Simulation summary

GaP (No. 166)
functional: PET-MAD-S 1.6 (machine-learned potential)
transverse acoustic velocity vT in polycrystalline form: 3.507 km s⁻¹
Debye temperature ΘD from the average sound velocity: 424.2 K
expt.: GaP (F-43m): transverse speed of sound 3.75 km/s, Debye temperature 446 K (300 K)

CaPbO2 (No. 51)
functional: PBE
transverse acoustic velocity vT in polycrystalline form: 1.736 km s⁻¹
Debye temperature ΘD from the average sound velocity: 225.4 K

ordered AlP0.5As0.5 (No. 160)
functional: PBEsol
transverse acoustic velocity vT in polycrystalline form: 3.724 km s⁻¹
Debye temperature ΘD from the average sound velocity: 442.8 K

InBPAs (No. 25)
functional: PBEsol
transverse acoustic velocity vT in polycrystalline form: 2.866 km s⁻¹
Debye temperature ΘD from the average sound velocity: 358.8 K